Within r²SCAN+rVV10, bare ZrN(100) following sulfur adsorption, 1.2 × 10¹⁴ cm⁻² S added (surface area of 0.84 nm² per cell) (remark: from a provisional projection) is found to have a mean ICOHP of the intact back bonds to N before the modification (surface Zr bonded to 1 S of the added atoms) of -3.69 eV and a mean ICOHP of the intact back bonds to N after the modification (surface Zr bonded to 1 S of the added atoms) of -3.12 eV.

GaN(101̄0), starting from the clean surface, with 4.1 N per nm² each exchanged for 3 F (surface area of 0.99 nm² per cell) was studied in r²SCAN+rVV10 (remark: from a provisional projection), where its mean ICOHP of the intact back bonds to N before the modification (surface Ga bonded to 1 F of the added atoms) equals -5.72 eV and its mean ICOHP of the intact back bonds to N after the modification (surface Ga bonded to 1 F of the added atoms) equals -6.18 eV.

O-covered cubic TaN(100) at a coverage of 5.2 O atoms/nm², starting from the clean surface (surface area of 0.77 nm² per cell) was studied in r²SCAN+rVV10 (remark: a rebuilt layer, which a real surface needn't reach; from a provisional projection; the starting surface has a lower form), where its mean ICOHP of the intact back bonds to N before the modification (surface Ta bonded to 2 O of the added atoms) equals -4.00 eV and its mean ICOHP of the intact back bonds to N after the modification (surface Ta bonded to 2 O of the added atoms) equals -6.16 eV.